Q: What does r²SCAN give for the (010) facet of orthorhombic La₃Al₃Si in Imm2 (t_film = 6.6 Å)?
A: The electronic density of states near the Fermi level (within about 0.2 eV) is 0.848 states/eV per atom.

Q: What does WC give for Mn_V (next to 2 Ti, 3 V and 9 W) in trigonal Ti₂V₅W₅ in P3m1 (site fraction 1/15)?
A: The electronic density of states near the Fermi level (within about 0.4 eV) is 1.139 states/eV per atom.